Task: estimate the HSE06 result for substitutional phosphorus on the zirconium site in ordered PbZr$_{0.5}$Ti$_{0.5}$O$_{3}$ [R3m, no. 160] (remark: this charge state isn't settled).
Answer: d$_{min}$(P–O), q = +1 1.54 angstrom, magnitude of the P displacement from its lattice site for defect charge +1 0.59 angstrom, d$_{min}$(P–O), q = 0 1.53 angstrom, magnitude of the P displacement from its lattice site for defect charge 0 0.59 angstrom, d$_{min}$(P–O), q = -1 1.62 angstrom and magnitude of the P displacement from its lattice site for defect charge -1 0.46 angstrom

Q: What does transition-state theory on HSE06-D3(BJ)//r2SCAN+rVV10 give for the reaction O-H* + Ru(EtCp)2 → O-Ru(EtCp)* + EtCpH (Ru(EtCp)2 = bis(ethylcyclopentadienyl)ruthenium) at a full inhibitor layer of (dimethylamino)trimethylsilane (bound by SiMe3(NMe2) + H* → SiC3H9* + C2H7N; 3.4 per nm²), less one molecule per cell, on Si(100)-(2×1), with one OH and one H on each dimer, and every OH on the same side of the row (1.18 nm² cell, gas at 10 Pa) (remark: not checked against measurements; a higher saddle may lie on the way; a spectator ligand has slipped on or left its metal; an unconfirmed saddle; the separated products may be too high; with estimated vibrations)?
A: The common logarithm of the net per-site reaction rate in s⁻¹ at 150 °C, competition from other reactions ignored is -41.9, the common logarithm of the net per-site reaction rate in s⁻¹ at 250 °C, competition from other reactions ignored is -34.6 and the common logarithm of the net per-site reaction rate in s⁻¹ at 350 °C, competition from other reactions ignored is -29.5.

Task: estimate the transition-state theory on r2SCAN+rVV10 result for the reaction Ta(NMe2)5 → TaC8H23N4* + C2H6N* + H* (in which further bonds part too; Ta(NMe2)5 = pentakis(dimethylamido)tantalum) on bare Mo(110) slab (surface cell area 1.12 nm², p = 10 Pa) (remark: this method missed its lab check on sticking probabilities; a lower path may exist; other bonds change too).
Answer: log10 of the back-reaction rate constant in s⁻¹ at 250 °C -10.5 and log10 of the reaction probability per impingement at T = 250 °C 0.0

Task: estimate the ωB97M-V/C-PCM//B3LYP-D4 result for aqueous Ge–Ge hydrolysis of the germanium model cluster Ge(GeH$_{3}$)$_{2}$F–GeH$_{3}$ (extra explicit H2O: 3, medium: pure water, mechanism: direct with no adduct, not the lowest path found) (remark: this method missed its lab check; ωB97M-V's barriers for Ge and SiGe are far above those from measured etch rates).
Answer: Gibbs free energy of activation ΔG‡ at 25 °C for the greatest climb from the reactants or any previously reached minimum 164.4 kJ/mol